Calculated properties

According to r2SCAN ΔSCF on r2SCAN+rVV10 geometries, a Si atom (in C3H9Si; bonded to 3 C, and to N of the surface) of the adsorbed product of the step N-H* + SiMe3(NMe2) → N-SiMe3* + HNMe2 on θ-TaN(0001), with a full layer of NH in the places of the next N (adsorbed at a surface density of 1.12 × 10¹⁴ per cm²) (remark: not checked against measurements; an idealized termination; the program warned about the relaxation's electronic state; the slab is probably too thin, so it may be 0.4 eV off; the product may have lower forms) has an initial-state part of the Si 2p3/2 shift (relative to Si bonded to N and 3 C in gaseous SiMe3(NMe2), after adding the adsorbate-free surface's work function) of -0.55 eV.
At the r2SCAN ΔSCF on r2SCAN+rVV10 geometries level, a Si atom (in Cl4Si2; bonded to 2 Cl and Si, and to O of the surface; one of 2 alike) of reacted Si2Cl6 (split into Cl4Si2 (on Cu and O) and 2 × Cl (on Cu)) on clean Cu2O(111) surface (adsorbed at a surface density of 0.81 × 10¹⁴ per cm²) (remark: not checked against measurements; another termination may be more stable; the surface is metastable, as it has a lower form; other products may be lower) shows a Si 2p3/2 BE shift due to initial-state effects (ref. Si bound to 3 Cl and Si in Si2Cl6 vapour) of -0.49 eV.